Calculated properties

At the r²SCAN level, TaNi$_3$Pt$_4$ (#139) shows a crystal density of 17.06 g/cm3, an energy relative to competing phases of 29 meV atom⁻¹, a cohesive energy per atom of 5.98 eV per atom and an electronic DOS g(E$_F$) of 0.67 per eV per atom.
According to GGA-PBEsol, Ni7Si (Fm-3m) has a crystal density of 8.78 g/cm3, an energy relative to competing phases of 20 meV atom⁻¹ and an electronic DOS g(E$_F$) of 1.34 per eV per atom.
According to r²SCAN, Sc$_3$Zr$_2$In$_3$ (#193) has a crystal density of 5.78 g/cm3, an energy relative to competing phases of 67 meV atom⁻¹, a cohesive energy per atom of 4.22 eV per atom and an electronic DOS g(E$_F$) of 1.15 per eV per atom.
According to r²SCAN, cubic Laves phase ScIr$_2$ has a crystal density of 14.32 g/cm3, an energy relative to competing phases of 37 meV atom⁻¹, a cohesive energy per atom of 6.90 eV per atom and an electronic DOS g(E$_F$) of 0.61 per eV per atom.
According to r²SCAN, RbAg3Ge2 (Pmmn) has a crystal density of 6.06 g/cm3, an energy relative to competing phases of 184 meV atom⁻¹, a cohesive energy per atom of 2.78 eV per atom and an electronic DOS g(E$_F$) of 0.21 per eV per atom.
At the r2SCAN+U level, Mo$_{13}$O$_{33}$ (#1) shows a crystal density of 4.77 g/cm3 and an energy relative to competing phases of 45 meV atom⁻¹.
At the r²SCAN level, Zr$_2$N$_2$Te (#194) shows a crystal density of 6.70 g/cm3, an energy relative to competing phases of -65 meV atom⁻¹, a cohesive energy per atom of 6.29 eV per atom and an electronic DOS g(E$_F$) of 0.09 per eV per atom.
At the r²SCAN level, Ti4AlC3 (P63/mmc) shows a crystal density of 4.38 g/cm3, an energy relative to competing phases of -2 meV atom⁻¹, a cohesive energy per atom of 6.56 eV per atom and an electronic DOS g(E$_F$) of 0.23 per eV per atom.
According to r²SCAN, Pr$_2$Al$_3$Si (#25) has a crystal density of 4.63 g/cm3, an energy relative to competing phases of 10 meV atom⁻¹ and an electronic DOS g(E$_F$) of 0.35 per eV per atom.
At the r²SCAN level, HfFeAs (#62) shows a crystal density of 11.04 g/cm3, an energy relative to competing phases of 103 meV atom⁻¹, a cohesive energy per atom of 5.30 eV per atom and an electronic DOS g(E$_F$) of 0.39 per eV per atom.
According to r2SCANh, Ca$_{16}$ZrGe$_{15}$O$_{48}$ (#2) has a crystal density of 5.16 g/cm3 and an energy relative to competing phases of 66 meV atom⁻¹.
According to r²SCAN, TaFe4Ir (P3m1) has a crystal density of 12.39 g/cm3, an energy relative to competing phases of 53 meV atom⁻¹, a cohesive energy per atom of 5.79 eV per atom and an electronic DOS g(E$_F$) of 0.49 per eV per atom.
According to r²SCAN, Ti2SnC MAX phase (P63/mmc) has a crystal density of 6.31 g/cm3, an energy relative to competing phases of -40 meV atom⁻¹, a cohesive energy per atom of 5.84 eV per atom and an electronic DOS g(E$_F$) of 0.43 per eV per atom. As measured, it has a density of 6.4 g/cm³ (theoretical density from lattice parameters).
At the r²SCAN level, Cu$_3$Ni$_4$GeV$_{16}$O$_{48}$ (#5) shows a crystal density of 3.70 g/cm3, an energy relative to competing phases of 16 meV atom⁻¹, a cohesive energy per atom of 5.60 eV per atom and an electronic DOS g(E$_F$) of 0.15 per eV per atom.
At the r²SCAN level, U$_2$Au$_3$Ga (#15) shows a crystal density of 15.15 g/cm3, an energy relative to competing phases of -29 meV atom⁻¹, a cohesive energy per atom of 4.51 eV per atom and an electronic DOS g(E$_F$) of 0.61 per eV per atom.
According to r²SCAN, ZnIn$_2$As$_2$Se (#44) has a crystal density of 5.44 g/cm3, an energy relative to competing phases of 34 meV atom⁻¹ and a cohesive energy per atom of 2.93 eV per atom.
At the HSE level, Zn$_4$Fe$_4$ScRh$_3$O$_{16}$ (#12) shows a crystal density of 5.95 g/cm3 and an energy relative to competing phases of 4 meV atom⁻¹.
According to GGA-PBEsol, YSi$_3$ (#139) has a crystal density of 4.19 g/cm3, an energy relative to competing phases of 62 meV atom⁻¹ and an electronic DOS g(E$_F$) of 0.37 per eV per atom.
According to r²SCAN, delafossite CuRhO$_2$ (#166) has a crystal density of 7.04 g/cm3, an energy relative to competing phases of -36 meV atom⁻¹ and a cohesive energy per atom of 4.54 eV per atom.
At the r²SCAN level, HfTa$_2$AlC$_2$ (#194) shows a crystal density of 11.94 g/cm3, an energy relative to competing phases of 2 meV atom⁻¹, a cohesive energy per atom of 7.62 eV per atom and an electronic DOS g(E$_F$) of 0.25 per eV per atom.
According to r²SCAN, TlAg$_7$(P$_2$O$_7$)$_4$ (#1) has a crystal density of 4.92 g/cm3, an energy relative to competing phases of 13 meV atom⁻¹ and a cohesive energy per atom of 4.53 eV per atom.
According to r²SCAN, alpha-germanium has a crystal density of 5.28 g/cm3, an energy relative to competing phases of 1 meV atom⁻¹ and a cohesive energy per atom of 3.88 eV per atom. When it is measured, the density is 5.35 g/cm³ (diamond type) and the cohesive energy is 3.85 eV per atom (experimental).
According to DFT-LDA, Ta$_2$Cr (#139) has a crystal density of 15.20 g/cm3, an energy relative to competing phases of 52 meV atom⁻¹ and an electronic DOS g(E$_F$) of 1.11 per eV per atom.
At the r²SCAN level, Pt$_{15}$RuSe$_{16}$ (#69) shows a crystal density of 10.25 g/cm3, an energy relative to competing phases of 75 meV atom⁻¹ and a cohesive energy per atom of 4.45 eV per atom.